r²SCAN run on quartz (SiO2) (#154), K_i center, net spin 1 μB at charge 0 and 0 μB at charge -1, in a metastable form at charge 0 (remark: one charge is never the lowest (negative U); such values missed their lab check) finished: emission width at 0 K (hole capture at charge -1) = 0.62 eV